W$_2$Nb (Fd-3m), Sc$_\text{Nb}$ defect, site fraction 1/8 by DFT (r2SCAN) => a-axis lattice constant 7.498 Å, avg. dopant–NN distance (16 neighbors) 3.143 Å, relative change in volume per atom 0.538 %
Al$_3$In$_2$P$_2$As$_3$(100) slab (C2), 13.6 Å slab by vdW-DF => ionization potential 4.6 eV
ZnAg$_4$ (C2/m) by hybrid DFT (HSE06) (remark: doubtful: it includes the strain energy of another functional's geometry) => ΔE$_f$ 0.0 eV per atom
BiMnCuSe$_3$(010) slab (P2$_1$/m), 5.9 Å slab by r²SCAN+rVV10 (remark: not the ground state; doubtful: it includes the strain energy of another functional's geometry) => surface energy per unit area 0.6 J m-2
Al2O3 (P21/c), (010) surface, 6.0 Å film by HSE12s => theoretical E$_g$ (direct) 5.875 eV [experiment: bulk Al2O3 (α (sapphire), R-3c): band gap 8.8 eV]
Al$_6$Cu$_2$CoIr (P3m1), Au$_\text{Ir}$ defect, site fraction 1/4 by SOGGA (remark: doubtful: it includes the strain energy of another functional's geometry) => energy of substitution 1.1 eV
Sn$_2$NbZrSe$_8$ (Pm) by HSE06+D3(BJ) (remark: doubtful: it includes the strain energy of another functional's geometry) => ΔE$_f$ -0.8 eV per atom
Al$_2$Ni$_3$Sr (P6/mmm), In$_\text{Al}$ defect, site fraction 1/12 by OFR2 => density of states within about 0.4 eV of the Fermi energy 0.457 states/eV per atom
CoFe$_2$Mn$_2$ (Cm) by HISS => theoretical band gap 0.0 eV
Al$_5$CoNi (P4/mmm) by optB88-vdW => density of states within about 0.4 eV of the Fermi energy 0.344 states/eV per atom
AlMoV$_4$ (P4/mmm) by DFT (r2SCAN) => a-axis lattice constant 3.080 Å, lattice constant c 8.810 Å
SrB2MnO6 (R-3), neutral B vacancy, 40-atom cell by PBEsol+DMFT => largest long-lived d-shell local moment in the paramagnetic state 2.984 Bohr magnetons, largest instantaneous d-shell magnetic moment 3.181 Bohr magnetons
CaPd6In6 (C2/m) by r²SCAN+SOC => density of states within about 0.4 eV of the Fermi energy 0.451 states/eV per atom
MoPAs (C2/m), neutral V$_\text{As}$ defect, 36-atom supercell, referenced to the pure elements by hybrid DFT (HSE06) (remark: doubtful: it includes the strain energy of another functional's geometry) => formation energy 2.5 eV
Zr2TiGeO8 (C2/m), neutral O vacancy (next to 1 Ge and 2 Zr), 36-atom cell, from the pure elements by DFT (LDA) (remark: doubtful: it includes the strain energy of another functional's geometry) => formation energy 4.4 eV
Sc$_2$YN$_3$(100) slab (P2$_1$/m), 16.9 Å slab by DFT-PBEsol => ionization potential 3.1 eV